Simulation summary

When gaseous TaCl4(OMe) (name: tetrachloro(methoxo)tantalum) is calculated with ωB97M-V//ωB97X-D3(BJ), the Ta 5d share of the extra electron's orbital in the relaxed anion is 68 %, the Cl 3p share of the extra electron's orbital in the relaxed anion is 24 %, the share of the extra electron's orbital in the relaxed anion that lies outside the free atoms' occupied shells is 8 % and the root-mean-square radius of the extra electron's orbital in the relaxed anion is 1.7 Å.